Computed values

Formula; Space group; System; Method; Remark; Energy of substitution [eV]
Cu₂GaO₄Sc; P-3m1, #164; Zn incorporated on the Ga sublattice, 1 in 4; GGA-PBEsol; -; 1.66
Ag2InGaTe4; I-4; Ti substituting for Ga, 1 in 5; r2SCAN meta-GGA; -; -0.33
Cu2NiSnSe4; I-4; Ga substituting for Sn, 1 in 4; r2SCAN meta-GGA; -; -0.63
ordered In₀.₂Ga₀.₈N; R3m, #160; Zn incorporated on the Ga sublattice (site 2 of 4), 1 in 12; GGA-PBEsol; doubtful: it includes the strain energy of another functional's geometry; 2.14
HfNI; -; S substituting for I in a sheet, 1 in 8; SevenNet-l3i5 (machine-learned potential); -; -0.11
Ge₂Si₂TiZr; P2, #3; Hf incorporated on the Zr sublattice (next to 6 Ge and 4 Si), 1 in 4; GGA-PBEsol; -; 0.19
A15 GaNb₃; Pm-3n, #223; Zn incorporated on the Ga sublattice, 1 in 8; r2SCAN meta-GGA; doubtful: it includes the strain energy of another functional's geometry; 0.88
CdMgO₆Zn₄; P1, #1; Ga incorporated on the Zn sublattice (site 4 of 4), 1 in 8; GGA-PBEsol; -; -0.32
Ga3Te2Se; C2/m; Cd substituting for Ga (next to 1 Ga, 2 Se and 1 Te), 1 in 18; GGA-PBE; doubtful: it includes the strain energy of another functional's geometry; 0.75
Si₄TaTi; C2, #5; W incorporated on the Ta sublattice, 1 in 5; GGA-PBE; doubtful: it includes the strain energy of another functional's geometry; 1.24
Mg₂SSe₃Zn₂; P3m1, #156; P incorporated on the S sublattice, 1 in 4; DFT-LDA; doubtful: it includes the strain energy of another functional's geometry; 3.44
ordered Ge₁.₅Si₁.₅N₄; R3, #146; Se incorporated on the N sublattice (next to 3 Si), 1 in 16; PW91; doubtful: it includes the strain energy of another functional's geometry; 4.43
In3PAs2; P3m1; Si substituting for P, 1 in 4; GGA-PBEsol; -; 1.48
BaO₆SrTi₂; Cm, #8; Fe incorporated on the Ti sublattice (site 1 of 2), 1 in 6; GGA-PBEsol; -; 6.36
MgO₃Zn₂; R3, #146; Cu incorporated on the Zn sublattice (site 2 of 2), 1 in 8; r2SCAN meta-GGA; -; 2.60
GeLi₂PbSe₄; I-4, #82; Sb incorporated on the Pb sublattice, 1 in 4; GGA-PBEsol; -; 1.39
Al₁₁La₃; C2/m, #12; Sn incorporated on the Al sublattice (12-fold site), 1 in 22; GGA-PBEsol; -; -0.01
In2NAs; P3m1; C substituting for N, 1 in 9; SevenNet-l3i5 (machine-learned potential); -; 1.26
AgSe; F-43m, #216; Cd incorporated on the Ag sublattice, 1 in 16; RPBE; doubtful: it includes the strain energy of another functional's geometry; -1.39
GaHf₅Sn₃; P6₃/mcm, #193; Sc incorporated on the Hf sublattice (8-fold site), 1 in 20; GGA-PBEsol; -; -0.15
TiMo3Al2C2; P3m1; N substituting for C (next to 3 Mo and 3 Ti), 1 in 8; GGA-PBEsol; -; -1.25
GaAlN2; Cm; Zn substituting for Ga (site 1 of 3), 1 in 9; r2SCAN meta-GGA; -; 2.77
I₂InP₂V; P-6m2, #187; Te incorporated on the I sublattice, 1 in 8; DFT-LDA; doubtful: it includes the strain energy of another functional's geometry; 1.07
As₃RbZn₄; P4/mmm, #123; Cs incorporated on the Rb sublattice, 1 in 4; r2SCAN meta-GGA; -; -0.08